r2SCAN+rVV10 predicts that AgCu2S4Ta (P-42m) has a shear modulus of 20 GPa and a Young's modulus of 51 GPa.

r2SCANh gives AgAu2KNa2Se3 (C2/m) a static dielectric constant of 7.1.

r2SCANh gives O6TaTiY (Cm) a formation energy of -3.49 eV/atom.

harmonic phonons in HSE06 (as a correction to r2SCAN's) predicts that ReTcTeTi (P4/nmm) (element: Te) has a lowest optical phonon at Γ (negative if imaginary) by HSE06 of 53 cm⁻¹, a highest phonon at Γ without the LO shift by HSE06 of 319 cm⁻¹, a lowest phonon among the waves that double the cell (negative if imaginary) by HSE06 of 69 cm⁻¹, a most imaginary phonon (negative, or 0 if there is none) by HSE06 of 0 cm⁻¹, a top of the phonon spectrum by HSE06 of 335 cm⁻¹ and a mean phonon frequency by HSE06 of 187 cm⁻¹.

r2SCAN+rVV10 predicts that the (01-12) surface of (As2)(S6)2(As4O6)2 (R-3m) has a surface energy of 0.15 J/m2.

r2SCAN predicts that NiAlGe (F-43m) has a volume of 14.6 Å³/atom.

DD-r2SCANH with spin-orbit coupling gives FeSSe (P2_1/c) an excess of the least direct gap over the band gap by DD-r2SCANH of 0.45 eV.

r2SCAN+U gives La3O9TaV2 (P2_1/c) a shear modulus of 73 GPa and a Young's modulus of 189 GPa.